Computed values

Task: estimate the LAK on r2SCAN geometries result for an O atom (neighbours Zn at 2.02 Å (which has 4 O), In at 2.18 Å (6 O), In at 2.19 Å (5 O), In at 2.23 Å (6 O); 2.67 Å from the defect) at interstitial H (charge -1; as H on metal; nearest metals Zn at 1.7 Å, Zn at 1.8 Å, In at 2.2 Å, Zn at 3.3 Å and Zn at 3.3 Å) in amorphous indium-zinc oxide (1:1 In:Zn) (remark: such values missed their lab check; a learned potential made the glass; usually not the lowest form at this charge; includes a lasting rearrangement of the glass).
Answer: C_Q (e²qQ/h) of ¹⁷O 1.73 MHz and quadrupolar asymmetry parameter ηQ 0.69

Task: estimate the LAK on r2SCAN geometries result for an O atom (bonded to 2 In, 1 Ga and 1 Zn at 1.92 to 2.29 Å) in reduced-density amorphous InGaZnO4 (ρ = 4.75 g cm⁻³) (sample 1, generated by quenching, no defect introduced) (remark: such values missed their lab check; a learned potential made the glass).
Answer: C_Q (e²qQ/h) of ¹⁷O -2.34 MHz

Task: estimate the LAK on r2SCAN geometries result for an O atom (bonded to 3 In and 1 Zn; 1.73 Å from the defect) at interstitial H (charge -1; as a hydroxyl; nearest metals In at 2.5 Å, In at 2.6 Å, In at 2.7 Å, Zn at 2.8 Å and In at 2.8 Å) in a-InGaZnO (In:Ga:Zn = 3:1:1) (remark: such values missed their lab check; a learned potential made the glass; metals trap two of the electrons, and in HSE06 such forms are almost never as stable as charge +1; includes a lasting rearrangement of the glass).
Answer: C_Q (e²qQ/h) of ¹⁷O -3.39 MHz

Q: What does LAK on r2SCAN geometries give for an O atom (bonded to 2 Ga and 2 Zn; 2.98 Å from the defect) at an O vacancy holding one H (charge -1; as H on metal; the missing O was bonded to 3 Ga; nearest metals Ga at 1.8 Å, Ga at 2.4 Å, Ga at 2.5 Å, Ga at 2.6 Å and Zn at 3.0 Å) in amorphous gallium-zinc oxide (2:1 Ga:Zn) (remark: such values missed their lab check; a learned potential made the glass; metals trap two of the electrons, and in HSE06 such forms are almost never as stable as charge +1)?
A: The C_Q (e²qQ/h) of ¹⁷O is -3.14 MHz.

Task: estimate the LAK on r2SCAN geometries result for an O atom (bonded to 1 In, 1 Ga and 1 Zn; 3.76 Å from the defect) at an O vacancy holding two H (charge +2; as one H on metal and a hydroxyl; the missing O was bonded to 4 In; nearest metals In at 2.1 Å, In at 2.3 Å, In at 2.6 Å, In at 2.6 Å and In at 3.3 Å) in a-InGaZnO (In:Ga:Zn = 4:2:3) (remark: such values missed their lab check; a learned potential made the glass; the sign means little, as η is near 1).
Answer: C_Q (e²qQ/h) of ¹⁷O 3.97 MHz

Task: estimate the LAK on r2SCAN geometries result for an O atom (bonded to 3 In and 1 Ga; to 4 In without the defect; 2.92 Å from the defect) at an O vacancy holding one H (charge +1; as H on metal; the missing O was bonded to 1 In, 1 Ga and 1 Zn; nearest metals Zn at 1.7 Å, In at 2.1 Å, Ga at 2.5 Å, Ga at 3.0 Å and Zn at 3.6 Å) in a-InGaZnO (In:Ga:Zn = 2:1:1) (remark: such values missed their lab check; a learned potential made the glass; includes a lasting rearrangement of the glass).
Answer: C_Q (e²qQ/h) of ¹⁷O 3.43 MHz

Q: What does r2SCAN give for an O atom (bonded to 3 In and 1 Zn; 2.81 Å from the defect) at interstitial H (charge -1; as H on metal; nearest metals In at 1.8 Å, In at 2.1 Å, In at 2.9 Å, In at 2.9 Å and In at 3.2 Å) in amorphous In-Ga-Zn oxide (In:Ga:Zn = 10:1:1) (remark: such values missed their lab check; a learned potential made the glass; usually not the lowest form at this charge)?
A: The C_Q (e²qQ/h) of ¹⁷O is 3.25 MHz and the quadrupolar asymmetry parameter ηQ is 0.58.

Q: What does HSE06 on r2SCAN geometries give for an O atom (bonded to 4 In at 2.13 to 2.55 Å) in a-InGaZnO (In:Ga:Zn = 5:1:6) (sample 3, generated by quenching, no defect introduced) (remark: such values missed their lab check; a learned potential made the glass)?
A: The C_Q (e²qQ/h) of ¹⁷O is 2.92 MHz.

Task: estimate the HSE06 on r2SCAN geometries result for an O atom (bonded to 1 In and 3 Zn; 3.78 Å from the defect) at interstitial H (charge -1; as H on metal; nearest metals Ga at 1.6 Å, In at 2.2 Å, Zn at 3.2 Å, Zn at 3.3 Å and Zn at 3.3 Å) in a-InGaZnO (In:Ga:Zn = 3:1:2) (remark: such values missed their lab check; a learned potential made the glass; usually not the lowest form at this charge; the sign means little, as η is near 1).
Answer: C_Q (e²qQ/h) of ¹⁷O -3.05 MHz

Q: What does r2SCAN give for an O atom (bonded to 3 In and 1 Ga; 3.65 Å from the defect) at interstitial H (charge -1; as H on metal; nearest metals Ga at 1.7 Å, In at 2.0 Å, Ga at 2.7 Å, In at 3.3 Å and In at 3.3 Å) in amorphous indium-gallium oxide (1:1 In:Ga) (remark: such values missed their lab check; a learned potential made the glass; usually not the lowest form at this charge)?
A: The C_Q (e²qQ/h) of ¹⁷O is -3.13 MHz and the quadrupolar asymmetry parameter ηQ is 0.41.

Task: estimate the HSE06 on r2SCAN geometries result for an O atom (bonded to 3 In; 3.81 Å from the defect) at an O vacancy holding one H (charge +1; as H on metal; the missing O was bonded to 4 In; nearest metals In at 2.0 Å, In at 2.5 Å, In at 2.6 Å, In at 3.0 Å and In at 3.7 Å) in In2O3 in the amorphous state (remark: such values missed their lab check; a learned potential made the glass).
Answer: C_Q (e²qQ/h) of ¹⁷O 5.37 MHz

Task: estimate the HSE06 on r2SCAN geometries result for an O atom (bonded to 1 Ga and 3 Zn at 1.81 to 2.08 Å) in amorphous gallium-zinc oxide (1:1 Ga:Zn) (sample 2, generated by quenching, no defect introduced) (remark: such values missed their lab check; a learned potential made the glass).
Answer: C_Q (e²qQ/h) of ¹⁷O 3.20 MHz

Task: estimate the HSE06 on r2SCAN geometries result for an O atom (bonded to 2 In and 1 Zn; to 2 In and 2 Zn without the defect; 3.67 Å from the defect) at interstitial H (charge -1; as H on metal; nearest metals Zn at 1.6 Å, Zn at 1.7 Å, In at 2.9 Å, In at 3.1 Å and Zn at 3.3 Å) in amorphous In-Ga-Zn oxide (In:Ga:Zn = 2:1:3) (remark: such values missed their lab check; a learned potential made the glass; usually not the lowest form at this charge).
Answer: C_Q (e²qQ/h) of ¹⁷O -3.56 MHz

Q: What does LAK on r2SCAN geometries give for an O atom (bonded to 2 In and 2 Zn; 2.67 Å from the defect) at an O vacancy (charge +2; the missing O was bonded to 4 In; nearest metals In at 2.2 Å, In at 2.5 Å, In at 2.6 Å, In at 2.6 Å and Zn at 2.9 Å) in amorphous indium-zinc oxide (1:3 In:Zn) (remark: such values missed their lab check; a learned potential made the glass)?
A: The C_Q (e²qQ/h) of ¹⁷O is 3.82 MHz.

Task: estimate the r2SCAN result for an O atom (bonded to 2 In and 1 Ga; 3.52 Å from the defect) at interstitial H (charge +1; as a hydroxyl; nearest metals Zn at 2.4 Å, Ga at 2.4 Å, In at 2.4 Å, Ga at 2.8 Å and In at 2.8 Å) in a-InGaZnO (In:Ga:Zn = 1:2:1) (remark: such values missed their lab check; a learned potential made the glass).
Answer: C_Q (e²qQ/h) of ¹⁷O 3.53 MHz and quadrupolar asymmetry parameter ηQ 0.52

Q: What does LAK on r2SCAN geometries give for an O atom (bonded to 3 Ga at 1.86 to 2.02 Å) in Ga2O3 in the amorphous state (sample 4, generated by quenching, no defect introduced) (remark: such values missed their lab check; a learned potential made the glass)?
A: The C_Q (e²qQ/h) of ¹⁷O is 5.52 MHz.